Simulation summary

phonons alone in r²SCAN, at 300 K predicts that Ti6In2H in P-3m1 has a mean free path of electrons at 300 K in r2SCAN of 2.2 nm.